Compound, Case, Method, Remark, Result
α-cristobalite SiO₂(101) surface with 4.9 Si-CH₃ groups per nm², "N atom (in N2O; bonded to N, and to C of the surface) of reacted N2O (turned into CH3N2O (with CH3 from the slab, on Si)), surface coverage 0.61 nm⁻²", r2SCAN ΔSCF on r2SCAN+rVV10 geometries, "its lab check passed, but had no case like this; other products may be lower; less sure, as electrons probably drifted into a level that the hole pulls down", "N 1s binding energy (referenced to the vacuum level of the adsorbate-free surface, calibrated to one measured line) 405.70 eV"
pristine β-Si₃N₄(0001), "surface N atom (bonded to 3 Si, and to B of the adsorbate; 0.1 Å below the adsorbate-free surface's top heavy atom) beside intact adsorbed BCl3, surface coverage 0.67 nm⁻²", HSE06 ΔSCF on r2SCAN+rVV10 geometries, "its lab check passed, but had no case like this; the surface is metastable, as it has a lower form; at best metastable, as a reacted form is lower", "N 1s binding energy (referenced to the vacuum level of the adsorbate-free surface, calibrated to one measured line) 404.83 eV; N 1s CLS relative to the substrate component 2.17 eV"